compound	space group	functional	remark	lattice thermal conductivity along the a axis at room temperature from the Boltzmann transport equation with r2SCAN [W/(m·K)]	lattice contribution to the thermal conductivity along b at room temperature (Boltzmann transport, r2SCAN meta-GGA) [W/(m·K)]	phonon thermal conductivity along the c axis at room temperature from r2SCAN Boltzmann transport calculations [W/(m·K)]	lattice contribution to the thermal conductivity at room temperature (directional average, single isotope per element, r2SCAN + BTE) [W/(m·K)]	largest principal value of the r2SCAN BTE lattice thermal conductivity tensor at room temperature [W/(m·K)]
SrCaCoN2	C2/m	r²SCAN	without scattering by spins	4.43	4.46	4.10	4.55	5.17